Compound; Symmetry; Case; Method; Result
La2Au4ZnGa3; C222; -; HSE06 hybrid DFT; electronic density of states near the Fermi level (within about 0.4 eV) 0.454 states/eV per atom
uranium nitride chloride; P4/nmm; (100) face, 11.4 Å thick; DFT (PBEsol); maximum site-projected spin moment 1.581 Bohr magnetons
Mo2Zn; P-3m1; (10-10) face, 7.7 Å thick; r2SCAN meta-GGA; "mean distance to the closest neighbouring atom 2.480 Å; height difference between the highest and lowest nuclei in the film 5.831 Å; minimum nearest-neighbour distance 2.391 Å"
ordered BeHg0.5Zn1.5S3; C2; (100) face, 11.1 Å thick; r2SCAN meta-GGA; surface energy γ 0.55 J m⁻²
ordered PbS0.25Se0.25Te0.5; C2/m; (010) face, 8.8 Å thick; r2SCAN meta-GGA; computed smallest direct gap 1.432 eV
MgAg2GeS4; I-4; Ga substituting for Ge, 1 in 5; DFT (PBEsol); "computed largest gap near EF 1.123 eV; computed E_LUMO − E_HOMO 0.000 eV"
Sr3V2AsO7; Cm; near configuration; PBEsol0; computed E_LUMO − E_HOMO 2.011 eV
Pd14ZnAs; Amm2; neutral antisite zinc on the palladium sublattice (site 2 of 7), 32-atom host supercell; r2SCAN meta-GGA; "average outward breathing displacement of the defect's nearest neighbours -0.028 Å; maximum host-atom displacement 0.122 Å"